crystal & case & functional & remark & log10 of the site-normalised net rate (s⁻¹) at 150 °C, parallel reactions not considered & log10 of the site-normalised net rate (s⁻¹) at 250 °C, parallel reactions not considered & log10 of the site-normalised net rate (s⁻¹) at 350 °C, parallel reactions not considered \\
\hline
amorphous Al2O3 with 7.2 OH per nm² & reaction Ru(tmm)(CO)3 → Ru(tmm)(CO)2* + CO (Ru(tmm)(CO)3 = tricarbonyl(trimethylenemethane)ruthenium) at a full inhibitor layer of aniline (bound by aniline + OH* → C6H6N* + H2O; 4.5 per nm²), less one molecule per cell,, 1.11 nm² cell, gas at 10 Pa & transition-state theory on ωB97M-V//r2SCAN+rVV10 & not checked against measurements; from a constrained structure, not a true saddle; one patch of a glass that a learned potential made; the final products' energy is unknown; the slab has a lower form; with estimated vibrations & -35.4 & -28.7 & -24.1 \\
amorphous SiO2 with 4.1 OH per nm² & reaction O-H* + HfCp(NMe2)3 → O-Hf(C5H5)(NMe2)2* + HNMe2 (HfCp(NMe2)3 = (cyclopentadienyl)tris(dimethylamido)hafnium) at a full inhibitor layer of acetic acid (bound by AcOH + OH* → C2H3O2* + H2O; 3.4 per nm²), 1.45 nm² cell, gas at 10 Pa & transition-state theory on rev-vdW-DF2//r2SCAN+rVV10 & not checked against measurements; an unconfirmed saddle; one patch of a glass that a learned potential made; the slab has a lower form; with estimated vibrations & -8.3 & -7.7 & -7.3 \\